formula, space group, case, functional, remark, result
free-standing (010) nanosheet of β-Ga2O3 (C2/m) containing 10 layers of cations, -, "top and bottom surfaces each with 2 H2O added per 69 Å², Miller indices of the 12.2 × 3.0 × 5.8 Å cell", r2SCAN+rVV10, not checked against measurements, "layer-resolved ECoN averaged over both slab faces, cation layer 1 from the surface 4.1; layer-resolved ECoN averaged over both slab faces, cation layer 2 from the surface 4.4; layer-resolved ECoN averaged over both slab faces, cation layer 3 from the surface 4.9; layer-resolved ECoN averaged over both slab faces, cation layer 4 from the surface 4.9; layer-resolved ECoN averaged over both slab faces, cation layer 5 from the surface 4.9"
clean amorphous InGaZnO4 surface, -, "surface Ga atom (bonded to 3 O, and to O of the adsorbate; 2.0 Å below the adsorbate-free surface's top heavy atom) beside intact adsorbed hexafluoroacetylacetone (enol), surface coverage 0.86 nm⁻²", r2SCAN+rVV10, "one small patch, and a learned potential made the glass; at best metastable, as a reacted form is lower; a bond of the surface opens", shortest Ga–O bond length 1.79 angstrom; longest Ga-O bond distance 1.86 angstrom; distance from surface Ga to the bonded O atom of the adsorbate 1.90 angstrom
the aqueous reaction H9FN6Si4 (SMILES F[Si]12N[SiH]3N[SiH](N[SiH](N3)N1)N2) + H3PO4 → H12FN6O4PSi4 (SMILES N[SiH]1N[SiH]2N[SiH](N1)N[Si](F)(OP(=O)(O)O)N2), -, "undissociated molecules at 1 mol/L in pure water, no explicit solvent", r2SCAN-D4/SMD//B3LYP-D4, checked against only a few measurements, free-energy change ΔG from reactants to products at 25 °C -147.6 kJ mol⁻¹
diamond cubic Si, Fd-3m, "vacancy of Si next to interstitial F, charge 0, spin 1/2, about Cs symmetry, nucleus: Si with 4 Si at 2.34 to 2.37 Å, 6.06 Å from the atom with the most spin, mean of 2 alike", r2SCAN on HSE06 geometries, -, N↑ − N↓ in the atom's Voronoi cell 0.017 electrons
gaseous Zn(NEtMe)2, -, name: bis(ethylmethylamido)zinc, r2SCAN-D4//ωB97X-D3(BJ), not checked against measurements, VIE 6.91 eV; adiabatic ionization potential 6.56 eV
amorphous InGaZnO_x (In/Ga/Zn molar ratio 2/3/1), -, "Ga atom (with a share of the trapped electrons; neighbours O at 1.93, 1.95 and 1.99 Å; nearest metal Zn at 2.51 Å; 1.77 Å from the defect) at an O vacancy holding one H (charge -1; as H on metal; the missing O was bonded to 1 In, 2 Ga and 1 Zn; nearest metals Zn at 1.5 Å, Ga at 1.8 Å, Ga at 2.1 Å, Zn at 2.6 Å and In at 3.6 Å)", r²SCAN, "such values missed their lab check; a learned potential made the glass; metals trap two of the electrons, and in HSE06 such forms are almost never as stable as charge +1", ⁷¹Ga C_Q -26.6 MHz; quadrupolar asymmetry parameter η_Q 0.11
nitrided 4H-SiC/SiO2 stack with (0001) and (000-1) interfaces, -, "C dangling bond (backed by three Si, a C adatom over a second-layer C) (charge +1; at the interface at the Si face (0001) of 4H-SiC; nearest its centre are C at 0.0 Å, C at 1.7 Å and Si at 1.9 Å) in a stack", PBEsol on HSE06 geometries, atoms' shifts narrowly missed their lab check; one small model of the interface, "defect-induced Si 2p BE shift in the initial-state approximation (one atom, 3.5 Å from the defect center) 1.24 eV; initial-state ΔBE(Si 2p) due to the defect (avg. of 2 atoms, 3.6 Å from defect center) 0.52 eV; defect-induced Si 2p BE shift in the initial-state approximation (one atom, 3.7 Å from the defect center) 0.53 eV; defect-induced O 1s BE shift in the initial-state approximation (one atom, 3.7 Å from the defect center) 0.44 eV"
α-Al2O3, R-3c, "C on Al's site next to C on O's site, charge -3, atom: C with 1 C at 1.25 Å and 3 Al at 1.96 to 2.11 Å, part of the defect", HSE06 ΔSCF on r2SCAN geometries, such values missed their lab check, C 1s core-level binding energy shift relative to substitutional C on the Al site in charge state +1 -11.21 eV
extra oxygen atom in an interstitial position near the boundary between Al2O3 (amorphous) and In2O3(001) (bixbyite), -, "distance to interface 2 = 1.9 Å, in a-Al2O3, local coordination 2 Al + 1 In at q = +2, 4 Al at q = -2", HSE, one site in one model; a metastable level; the glass itself may hold the carrier; the defect moves or rebonds away from this site; its depth differs with its charge; this method missed its lab check, thermodynamic charge transition level ε(0/-1) above the valence-band maximum of bixbyite In2O3 2.55 eV; transition level below conduction band of bixbyite In2O3 (0/-1) 0.05 eV; (0/-1) charge transition level above the VBM of amorphous Al2O3 2.17 eV; (0/-1) charge transition level below the CBM of amorphous Al2O3 3.27 eV; thermodynamic charge transition level ε(-1/-2) above the valence-band maximum of bixbyite In2O3 2.33 eV; transition level below conduction band of bixbyite In2O3 (-1/-2) 0.28 eV
4H-SiC (P63mc) with Sb on 1.56% of the Si sites (7.6×10²⁰ cm⁻³), -, "periodic array of neutral dopants, site beside 4 C (hexagonal), at the undoped r2SCAN lattice, site symmetry 3m", r²SCAN, "not checked against measurements; another form is close in energy, and other methods may prefer it", mean bond distance between the antimony atom and its first neighbours 2.064 angstrom; shortest Sb nearest-neighbor distance 2.062 angstrom; longest bond length around Sb 2.070 angstrom; displacement of the Sb atom from its ideal lattice site 0.00 angstrom; ⟨d_NN⟩ of the replaced atom in the pure host 1.888 angstrom; mean stress-free linear lattice strain 0.240 %
wurtzite GaN with Zn on 8.33% of the cation sites and Ti on 8.33% of the cation sites, -, "stress-free, one quasi-random Ga40Zn4Ti4N48 cell, single domain", r²SCAN, the same calculation in r2SCAN+rVV10 missed its lab check, "piezoelectric strain coefficient d33 3.2 pm/V; piezoelectric strain coefficient d31 -1.5 pm/V; piezoelectric strain coefficient d15 -2.6 pm/V; film piezoelectric modulus d33,f under substrate clamping, along c 2.34 pm/V"
bare C54-TiSi2(001), -, "surface Ti atom (bonded to H and 8 Si, and to Ge of the adsorbate; level with the adsorbate-free surface's top heavy atom; one of 2 alike) beside intact adsorbed GeH4, coverage 0.64 per nm²", r2SCAN ΔSCF on r2SCAN+rVV10 geometries, "its lab check passed, but had no case like this; the thin slab distorts; the surface is metastable, as it has a lower form; partly dissociated, with a bond stretched by over 18%; at best metastable, as a reacted form is lower", ΔBE(Ti 2p3/2) vs. the substrate peak 0.62 eV; Ti 2p3/2 BE shift from the substrate line (initial-state part only) 0.95 eV; final-state (screening) contribution to the Ti 2p3/2 binding energy shift from the substrate line -0.33 eV
bare rutile SnO2(110), -, "ordered monolayer of the thiol C4H10S (R-SH → RS* + H*, R = butyl, H* on a surface anion)", r2SCAN+rVV10 on rev-vdW-DF2 geometries, "this kind of calculation missed its lab check; sensitive to the slab's thickness; at one density or more, the slab's gap closes, so charge may pass between its sides", "molecular areal density of lowest energy per molecule (candidates 2.33, 3.11 and 4.66) 2.33 molecules/nm²"
rock-salt magnesium monoxide, -, "Mn atom occupying a Mg lattice site (Mn(Mg)), most favourable atomic arrangement for each defect charge", HSE, the supercell may bias an open shell's anisotropy; not checked against measurements, "dE_f/dε for biaxial strain in the (001) plane, tension positive, q = 0 -52 meV/%; formation energy change per unit tensile strain under [110] uniaxial stress, defect charge 0 -25 meV/%"
Re + Pb system (two neutral atoms in free space), -, "state: lowest found, energy reference: free atoms", scalar-relativistic LDA, not checked against measurements, interaction energy at a separation of 0.45 Å 8042.3 eV; interaction energy at a separation of 0.5 Å 5576.7 eV; interaction energy at a separation of 0.6 Å 2883.6 eV; interaction energy at a separation of 0.7 Å 1607.2 eV; interaction energy at a separation of 0.8 Å 935.7 eV; interaction energy at a separation of 0.9 Å 564.1 eV
fourth transition state in the aqueous cleavage of the In-P bond of In(OH)2(H2O)-PH2 (a cluster model of InP) by acetic acid, -, "3 further explicit waters, etchant at 1 mol/L, a path on which the metal first binds the new group; at this point: In-P breaks", ωB97M-V/SMD//B3LYP-D4, -, Wiberg bond order between the central In and the leaving P 0.09; q_IAO(central In) 1.56 e; partial charge on the leaving phosphorus from intrinsic atomic orbital analysis 0.07 e
HCOO on the (111) surface of rhodium precovered with 3.0 CH2CHCH2 species per nm², -, cell cross-section 1.01 nm^2, rev-vdW-DF2, this method missed its lab check on clean surfaces, "formation energy relative to H2O(g), CH4(g) and H2(g) 1.06 eV; change in E_ads with respect to the pristine surface (positive = less strongly bound) -0.07 eV"
gaseous RhS⁻, -, anion of: rhodium monosulfide, ωB97M-V//ωB97X-D3(BJ), -, spin multiplicity of the ground state 3
reaction Co(iPr-dad)2* → Co(iPr-dad)* + iPr-dad* on Si-terminated CoSi2(111) precovered with 4.0 I per nm², -, "1.49 nm² cell, iPr-dad: 1,4-diisopropyl-1,4-diazabutadiene", RPBE//rev-vdW-DF2, "the path may rise further; only an estimate, as no saddle converged", "E_a,app (from the gas-phase reactant) 3.45 eV"
cubic diamond (carbon), -, "substitutional Ti impurity (Ti(C)), with 1 × 10²⁰ cm⁻³ of charge-neutral defects", PBEsol (partly with r2SCAN force constants) + T-matrix and Boltzmann transport, "the same calculation in r2SCAN missed its lab check; from a small supercell, whose images affect the defect strongly", lattice thermal conductivity κ_L at room temperature for a boundary mean free path of 20 nm 60.4 W/(m K); lattice thermal conductivity κ_L at room temperature for a boundary mean free path of 100 nm 149 W/(m K); lattice thermal conductivity κ_L at room temperature for a boundary mean free path of 1000 nm 271 W/(m K)
B31 nickel monosilicide, -, "interstitial N (N(i)) diffusion, path: the lowest for long-range travel along one line", RPBE, a rival form or path lies close; not checked against measurements, "pressure derivative of the migration barrier, dE_m/dP 2.3 Å^3; dE_m/dε for in-plane biaxial strain, (001) plane (ε > 0 in tension) 30 meV/%; slope of the hopping barrier versus tensile strain for uniaxial loading along [100] -90 meV/%"
"CHF3 on m-HfO2(-111) bearing 2.3 singly coordinated OH, 2.3 bridging OH and 2.3 molecular H2O per nm²", -, molecularly adsorbed at 0.76 per nm², HSE06-D3//r2SCAN+rVV10, not checked against measurements, E_ad (negative values indicate attraction to the surface) -0.47 eV
gas-phase reaction [Cu(OtBu)]2 → 2 Cu(OtBu), -, -, CCSD(T)//PBE0-D3(BJ), not checked against measurements, heat of dissociation at 298 K 257.0 kJ mol⁻¹
an O vacancy with added S near the interface of amorphous Al2O3 on amorphous InGaZn4O7, -, 0.1 Å into the amorphous Al2O3 from interface 1, r²SCAN, one site in one model; a nearby site is lower; a lower state of another sort isn't counted; a lower structure may be missing; includes a wider rearrangement of the stack; not checked against measurements, "S binding energy with E_F at midgap of a-InGaZn4O7 (free-atom reference, positive = bound) 2.70 eV; S binding energy with E_F at the conduction band edge of a-InGaZn4O7 (free-atom reference, positive = bound) 4.02 eV"